{"formula": "Tl2PtCl6", "sg": "Fm-3m, #225", "case": "electrons", "xc": "HSE06 + SOC", "Seebeck coefficient α for a doping density of 1e+18/cm³ at 900 K [uV/K]": -671, "Seebeck coefficient α for a doping density of 1e+19/cm³ at 900 K [uV/K]": -473, "Seebeck coefficient α for a doping density of 1e+20/cm³ at 900 K [uV/K]": -278, "Seebeck coefficient α for a doping density of 1e+21/cm³ at 900 K [uV/K]": -104}
{"formula": "B1 AlN", "case": "electrons", "xc": "HSE06 + SOC", "Seebeck coefficient α for a doping density of 1e+18/cm³ at 900 K [uV/K]": -630, "Seebeck coefficient α for a doping density of 1e+19/cm³ at 900 K [uV/K]": -432, "Seebeck coefficient α for a doping density of 1e+20/cm³ at 900 K [uV/K]": -243, "Seebeck coefficient α for a doping density of 1e+21/cm³ at 900 K [uV/K]": -105}
{"formula": "KP", "sg": "P212121", "case": "electrons", "xc": "HSE06 + SOC", "Seebeck coefficient α for a doping density of 1e+18/cm³ at 900 K [uV/K]": -623, "Seebeck coefficient α for a doping density of 1e+19/cm³ at 900 K [uV/K]": -425, "Seebeck coefficient α for a doping density of 1e+20/cm³ at 900 K [uV/K]": -234, "Seebeck coefficient α for a doping density of 1e+21/cm³ at 900 K [uV/K]": -84}
{"formula": "BaZn3ScGaO7", "sg": "P6_3mc, #186", "case": "holes", "xc": "r2SCAN + SOC", "Seebeck coefficient α for a doping density of 1e+18/cm³ at 900 K [uV/K]": 841, "Seebeck coefficient α for a doping density of 1e+19/cm³ at 900 K [uV/K]": 643, "Seebeck coefficient α for a doping density of 1e+20/cm³ at 900 K [uV/K]": 444, "Seebeck coefficient α for a doping density of 1e+21/cm³ at 900 K [uV/K]": 245}
{"formula": "YCu3S3", "sg": "P-31m", "case": "holes", "xc": "r2SCAN + SOC", "Seebeck coefficient α for a doping density of 1e+18/cm³ at 900 K [uV/K]": 708, "Seebeck coefficient α for a doping density of 1e+19/cm³ at 900 K [uV/K]": 511, "Seebeck coefficient α for a doping density of 1e+20/cm³ at 900 K [uV/K]": 318, "Seebeck coefficient α for a doping density of 1e+21/cm³ at 900 K [uV/K]": 150}
{"formula": "PbS3", "sg": "P2_1/m, #11", "case": "holes", "xc": "r2SCAN + SOC", "remark": "The undoped crystal's own electrons and holes change the coefficient by 10 μV/K or more up to 10¹⁸ per cm³ at 600 K and up to 10¹⁹ at 900 K, and the second set's often at heavier doping and lower temperature too. Those values hang on the gap, and on giving electrons and holes the same relaxation time. r2SCAN usually makes a gap too narrow. HSE06 gives these bands a gap of 0.60 eV", "Seebeck coefficient α for a doping density of 1e+18/cm³ at 900 K [uV/K]": 18, "Seebeck coefficient α for a doping density of 1e+19/cm³ at 900 K [uV/K]": 201, "Seebeck coefficient α for a doping density of 1e+20/cm³ at 900 K [uV/K]": 177, "Seebeck coefficient α for a doping density of 1e+21/cm³ at 900 K [uV/K]": 86}
{"formula": "Ca4Te2SeS", "sg": "P2/m, #10", "case": "electrons", "xc": "HSE06 + SOC", "Seebeck coefficient α for a doping density of 1e+18/cm³ at 900 K [uV/K]": -630, "Seebeck coefficient α for a doping density of 1e+19/cm³ at 900 K [uV/K]": -432, "Seebeck coefficient α for a doping density of 1e+20/cm³ at 900 K [uV/K]": -239, "Seebeck coefficient α for a doping density of 1e+21/cm³ at 900 K [uV/K]": -85}
{"formula": "ScSb3S6", "sg": "P2_1/m, #11", "case": "holes", "xc": "HSE06 + SOC", "Seebeck coefficient α for a doping density of 1e+18/cm³ at 900 K [uV/K]": 638, "Seebeck coefficient α for a doping density of 1e+19/cm³ at 900 K [uV/K]": 442, "Seebeck coefficient α for a doping density of 1e+20/cm³ at 900 K [uV/K]": 245, "Seebeck coefficient α for a doping density of 1e+21/cm³ at 900 K [uV/K]": 66}
{"formula": "MgHgS2", "sg": "Cm", "case": "electrons", "xc": "r2SCAN + SOC", "Seebeck coefficient α for a doping density of 1e+18/cm³ at 900 K [uV/K]": -441, "Seebeck coefficient α for a doping density of 1e+19/cm³ at 900 K [uV/K]": -249, "Seebeck coefficient α for a doping density of 1e+20/cm³ at 900 K [uV/K]": -96}
{"formula": "Ag2GeTeO6", "sg": "R3", "case": "electrons", "xc": "r2SCAN + SOC", "remark": "The undoped crystal's own electrons and holes change the coefficient by 10 μV/K or more up to 10¹⁸ per cm³ at 900 K, and the second set's often at heavier doping and lower temperature too. Those values hang on the gap, and on giving electrons and holes the same relaxation time. r2SCAN usually makes a gap too narrow. HSE06 gives these bands a gap of 1.97 eV", "Seebeck coefficient α for a doping density of 1e+18/cm³ at 900 K [uV/K]": -361, "Seebeck coefficient α for a doping density of 1e+19/cm³ at 900 K [uV/K]": -277, "Seebeck coefficient α for a doping density of 1e+20/cm³ at 900 K [uV/K]": -113}
{"formula": "beta-SrCN2", "case": "holes", "xc": "HSE06 + SOC", "Seebeck coefficient α for a doping density of 1e+18/cm³ at 900 K [uV/K]": 768, "Seebeck coefficient α for a doping density of 1e+19/cm³ at 900 K [uV/K]": 570, "Seebeck coefficient α for a doping density of 1e+20/cm³ at 900 K [uV/K]": 373, "Seebeck coefficient α for a doping density of 1e+21/cm³ at 900 K [uV/K]": 193}
{"formula": "KCaBe2(BO3)2F", "sg": "P-31c, #163", "case": "holes", "xc": "HSE06 + SOC", "Seebeck coefficient α for a doping density of 1e+18/cm³ at 900 K [uV/K]": 844, "Seebeck coefficient α for a doping density of 1e+19/cm³ at 900 K [uV/K]": 645, "Seebeck coefficient α for a doping density of 1e+20/cm³ at 900 K [uV/K]": 447, "Seebeck coefficient α for a doping density of 1e+21/cm³ at 900 K [uV/K]": 249}
{"formula": "WSeS", "sg": "P-3m1, #164", "case": "holes", "xc": "r2SCAN + SOC", "remark": "The undoped crystal's own electrons and holes change the coefficient by 10 μV/K or more up to 10¹⁸ per cm³ at 600 K and up to 10¹⁹ at 900 K, and the second set's often at heavier doping and lower temperature too. Those values hang on the gap, and on giving electrons and holes the same relaxation time. r2SCAN usually makes a gap too narrow. HSE06 gives these bands a gap of 0.96 eV", "Seebeck coefficient α for a doping density of 1e+18/cm³ at 900 K [uV/K]": 30, "Seebeck coefficient α for a doping density of 1e+19/cm³ at 900 K [uV/K]": 391, "Seebeck coefficient α for a doping density of 1e+20/cm³ at 900 K [uV/K]": 240, "Seebeck coefficient α for a doping density of 1e+21/cm³ at 900 K [uV/K]": 91}
{"formula": "AgInGeTe4", "sg": "I-4, #82", "case": "electrons", "xc": "r2SCAN + SOC", "remark": "The undoped crystal's own electrons and holes change the coefficient by 10 μV/K or more up to 10¹⁹ per cm³ at 900 K, and the second set's often at heavier doping and lower temperature too. Those values hang on the gap, and on giving electrons and holes the same relaxation time. r2SCAN usually makes a gap too narrow. HSE06 gives these bands a gap of 1.10 eV", "Seebeck coefficient α for a doping density of 1e+18/cm³ at 900 K [uV/K]": -181, "Seebeck coefficient α for a doping density of 1e+19/cm³ at 900 K [uV/K]": -447, "Seebeck coefficient α for a doping density of 1e+20/cm³ at 900 K [uV/K]": -276, "Seebeck coefficient α for a doping density of 1e+21/cm³ at 900 K [uV/K]": -117}
{"formula": "Pd2P2O7", "sg": "C2/c, #15", "case": "electrons", "xc": "r2SCAN + SOC", "remark": "The undoped crystal's own electrons and holes change the coefficient by 10 μV/K or more up to 10¹⁸ per cm³ at 900 K, and the second set's often at heavier doping and lower temperature too. Those values hang on the gap, and on giving electrons and holes the same relaxation time. r2SCAN usually makes a gap too narrow. HSE06 gives these bands a gap of 2.85 eV", "Seebeck coefficient α for a doping density of 1e+18/cm³ at 900 K [uV/K]": -643, "Seebeck coefficient α for a doping density of 1e+19/cm³ at 900 K [uV/K]": -568, "Seebeck coefficient α for a doping density of 1e+20/cm³ at 900 K [uV/K]": -375, "Seebeck coefficient α for a doping density of 1e+21/cm³ at 900 K [uV/K]": -184}
{"formula": "calcium ferrite-type CaAl2O4", "case": "holes", "xc": "HSE06 + SOC", "Seebeck coefficient α for a doping density of 1e+18/cm³ at 900 K [uV/K]": 785, "Seebeck coefficient α for a doping density of 1e+19/cm³ at 900 K [uV/K]": 586, "Seebeck coefficient α for a doping density of 1e+20/cm³ at 900 K [uV/K]": 389, "Seebeck coefficient α for a doping density of 1e+21/cm³ at 900 K [uV/K]": 203}
{"formula": "Mg3Si9B36C", "sg": "R3m, #160", "case": "electrons", "xc": "HSE06 + SOC", "Seebeck coefficient α for a doping density of 1e+18/cm³ at 900 K [uV/K]": -637, "Seebeck coefficient α for a doping density of 1e+19/cm³ at 900 K [uV/K]": -439, "Seebeck coefficient α for a doping density of 1e+20/cm³ at 900 K [uV/K]": -248, "Seebeck coefficient α for a doping density of 1e+21/cm³ at 900 K [uV/K]": -95}
{"formula": "K2TiO3", "sg": "Cmcm, #63", "case": "holes", "xc": "r2SCAN + SOC", "Seebeck coefficient α for a doping density of 1e+18/cm³ at 900 K [uV/K]": 833, "Seebeck coefficient α for a doping density of 1e+19/cm³ at 900 K [uV/K]": 635, "Seebeck coefficient α for a doping density of 1e+20/cm³ at 900 K [uV/K]": 437, "Seebeck coefficient α for a doping density of 1e+21/cm³ at 900 K [uV/K]": 240}
{"formula": "perovskite LaScO3", "case": "holes", "xc": "r2SCAN + SOC", "Seebeck coefficient α for a doping density of 1e+18/cm³ at 900 K [uV/K]": 854, "Seebeck coefficient α for a doping density of 1e+19/cm³ at 900 K [uV/K]": 656, "Seebeck coefficient α for a doping density of 1e+20/cm³ at 900 K [uV/K]": 458, "Seebeck coefficient α for a doping density of 1e+21/cm³ at 900 K [uV/K]": 262}
{"formula": "L12 Pt3Pb", "sg": "Pm-3m, #221", "case": "electrons", "xc": "r2SCAN + SOC", "remark": "The undoped crystal's own electrons and holes change the coefficient by 10 μV/K or more up to 10²¹ per cm³ at 300 K, up to 10²¹ at 600 K and up to 10²¹ at 900 K, and the second set's often at heavier doping and lower temperature too. Those values, of which some even have their sign reversed, hang on the overlap, and on giving electrons and holes the same relaxation time. HSE06 gives these bands no gap", "Seebeck coefficient α for a doping density of 1e+18/cm³ at 900 K [uV/K]": 13, "Seebeck coefficient α for a doping density of 1e+19/cm³ at 900 K [uV/K]": 13, "Seebeck coefficient α for a doping density of 1e+20/cm³ at 900 K [uV/K]": 9, "Seebeck coefficient α for a doping density of 1e+21/cm³ at 900 K [uV/K]": -26}
{"formula": "Ag2HgSiTe2Se2", "sg": "C2, #5", "case": "electrons", "xc": "r2SCAN + SOC", "remark": "The undoped crystal's own electrons and holes change the coefficient by 10 μV/K or more up to 10¹⁹ per cm³ at 900 K, and the second set's often at heavier doping and lower temperature too. Those values hang on the gap, and on giving electrons and holes the same relaxation time. r2SCAN usually makes a gap too narrow. HSE06 gives these bands a gap of 0.88 eV", "Seebeck coefficient α for a doping density of 1e+18/cm³ at 900 K [uV/K]": -266, "Seebeck coefficient α for a doping density of 1e+19/cm³ at 900 K [uV/K]": -293, "Seebeck coefficient α for a doping density of 1e+20/cm³ at 900 K [uV/K]": -171}
{"formula": "Sr2InGaS5", "sg": "Cmc2_1, #36", "case": "holes", "xc": "HSE06 + SOC", "Seebeck coefficient α for a doping density of 1e+18/cm³ at 900 K [uV/K]": 784, "Seebeck coefficient α for a doping density of 1e+19/cm³ at 900 K [uV/K]": 586, "Seebeck coefficient α for a doping density of 1e+20/cm³ at 900 K [uV/K]": 390, "Seebeck coefficient α for a doping density of 1e+21/cm³ at 900 K [uV/K]": 204}
{"formula": "Na(CH4ON2)Cl·H2O", "sg": "C2, #5", "case": "electrons", "xc": "HSE06 + SOC", "Seebeck coefficient α for a doping density of 1e+18/cm³ at 900 K [uV/K]": -565, "Seebeck coefficient α for a doping density of 1e+19/cm³ at 900 K [uV/K]": -368, "Seebeck coefficient α for a doping density of 1e+20/cm³ at 900 K [uV/K]": -181}
{"formula": "orthorhombic perovskite NaZnF3", "case": "electrons", "xc": "r2SCAN + SOC", "Seebeck coefficient α for a doping density of 1e+18/cm³ at 900 K [uV/K]": -547, "Seebeck coefficient α for a doping density of 1e+19/cm³ at 900 K [uV/K]": -350, "Seebeck coefficient α for a doping density of 1e+20/cm³ at 900 K [uV/K]": -166}
{"formula": "Sr2WO5", "sg": "Pnma, #62", "case": "holes", "xc": "HSE06 + SOC", "Seebeck coefficient α for a doping density of 1e+18/cm³ at 900 K [uV/K]": 833, "Seebeck coefficient α for a doping density of 1e+19/cm³ at 900 K [uV/K]": 634, "Seebeck coefficient α for a doping density of 1e+20/cm³ at 900 K [uV/K]": 436, "Seebeck coefficient α for a doping density of 1e+21/cm³ at 900 K [uV/K]": 240}
{"formula": "NaC3H2O3N3·H2O", "sg": "P-1, #2", "case": "electrons", "xc": "r2SCAN + SOC", "remark": "The electrons are so heavy that they may hop rather than move in bands, which the calculation assumes", "Seebeck coefficient α for a doping density of 1e+18/cm³ at 900 K [uV/K]": -777, "Seebeck coefficient α for a doping density of 1e+19/cm³ at 900 K [uV/K]": -578, "Seebeck coefficient α for a doping density of 1e+20/cm³ at 900 K [uV/K]": -380, "Seebeck coefficient α for a doping density of 1e+21/cm³ at 900 K [uV/K]": -183}
{"formula": "ordered Hf0.5Ti0.5Se2", "sg": "P2/m, #10", "case": "electrons", "xc": "r2SCAN + SOC", "remark": "The undoped crystal's own electrons and holes change the coefficient by 10 μV/K or more up to 10²⁰ per cm³ at 300 K, up to 10²⁰ at 600 K and up to 10²¹ at 900 K, and the second set's often at heavier doping and lower temperature too. Those values, of which some even have their sign reversed, hang on the overlap, and on giving electrons and holes the same relaxation time. r2SCAN can close a real gap. HSE06 gives these bands a gap of 0.27 eV", "Seebeck coefficient α for a doping density of 1e+18/cm³ at 900 K [uV/K]": 15, "Seebeck coefficient α for a doping density of 1e+19/cm³ at 900 K [uV/K]": 12, "Seebeck coefficient α for a doping density of 1e+20/cm³ at 900 K [uV/K]": -24, "Seebeck coefficient α for a doping density of 1e+21/cm³ at 900 K [uV/K]": -136}
{"formula": "LiLa2VO6", "sg": "P-1", "case": "holes", "xc": "r2SCAN + SOC", "Seebeck coefficient α for a doping density of 1e+18/cm³ at 900 K [uV/K]": 823, "Seebeck coefficient α for a doping density of 1e+19/cm³ at 900 K [uV/K]": 624, "Seebeck coefficient α for a doping density of 1e+20/cm³ at 900 K [uV/K]": 426, "Seebeck coefficient α for a doping density of 1e+21/cm³ at 900 K [uV/K]": 227}
{"formula": "CuAl3Se5", "sg": "P1", "case": "holes", "xc": "r2SCAN + SOC", "Seebeck coefficient α for a doping density of 1e+18/cm³ at 900 K [uV/K]": 802, "Seebeck coefficient α for a doping density of 1e+19/cm³ at 900 K [uV/K]": 604, "Seebeck coefficient α for a doping density of 1e+20/cm³ at 900 K [uV/K]": 406, "Seebeck coefficient α for a doping density of 1e+21/cm³ at 900 K [uV/K]": 212}
{"formula": "PbVO3Cl", "sg": "Pnma, #62", "case": "holes", "xc": "HSE06 + SOC", "Seebeck coefficient α for a doping density of 1e+18/cm³ at 900 K [uV/K]": 800, "Seebeck coefficient α for a doping density of 1e+19/cm³ at 900 K [uV/K]": 602, "Seebeck coefficient α for a doping density of 1e+20/cm³ at 900 K [uV/K]": 404, "Seebeck coefficient α for a doping density of 1e+21/cm³ at 900 K [uV/K]": 209}
{"formula": "HoCuGe", "sg": "P6_3/mmc, #194", "case": "holes", "xc": "HSE", "Seebeck coefficient α for a doping density of 1e+18/cm³ at 900 K [uV/K]": -30, "Seebeck coefficient α for a doping density of 1e+19/cm³ at 900 K [uV/K]": -30, "Seebeck coefficient α for a doping density of 1e+20/cm³ at 900 K [uV/K]": -30, "Seebeck coefficient α for a doping density of 1e+21/cm³ at 900 K [uV/K]": -16}
{"formula": "ScGaO3", "sg": "R-3, #148", "case": "electrons", "xc": "HSE06 + SOC", "Seebeck coefficient α for a doping density of 1e+18/cm³ at 900 K [uV/K]": -853, "Seebeck coefficient α for a doping density of 1e+19/cm³ at 900 K [uV/K]": -655, "Seebeck coefficient α for a doping density of 1e+20/cm³ at 900 K [uV/K]": -457, "Seebeck coefficient α for a doping density of 1e+21/cm³ at 900 K [uV/K]": -258}